First-principles data

a collision-limit estimate on ωB97M(2)//PBE0-D3(BJ) with Lindemann falloff gives the gas-phase reaction Al(N(CH3)2)2(Me-amd) → Al(N(CH3)2)(Me-amd) + N(CH3)2 (Me-amd: N,N'-dimethylacetamidinate) (remark: not checked against measurements) a log k upper limit (base 10, k in s⁻¹) at 300 °C and 100 Pa N2 of -15.8. transition-state theory on CCSD(T)//PBE0-D3(BJ) with Lindemann falloff predicts that the gas-phase reaction Al(MeCp)Cl2 → AlHCl2 + cyclo[C(CH2)CHCHCHCH] (remark: the same calculation in ωB97M-V missed its lab check on main-group rates; a bond opens before this saddle, over an unknown barrier) has a log k upper limit (base 10, k in s⁻¹) at 300 °C and 100 Pa N2 of -6.3.